r²SCAN+rVV10 run on Pt7Al [Fm-3m, cubic] (remark: doubtful) finished: N(E) within ~0.2 eV of EF = 1.041 states/eV per atom
SG4 run on BaAsF [Cmcm, orthorhombic], +2% (001) biaxial strain (remark: doubtful) finished: N(E) within ~0.2 eV of EF = 0.164 states/eV per atom
DFT (LDA) run on LaCaNi4In2 [P-6m2, hexagonal] finished: N(E) within ~0.2 eV of EF = 0.621 states/eV per atom
HISS run on Ag2InAuSn2 [P-4m2, tetragonal] finished: N(E) within ~0.2 eV of EF = 0.319 states/eV per atom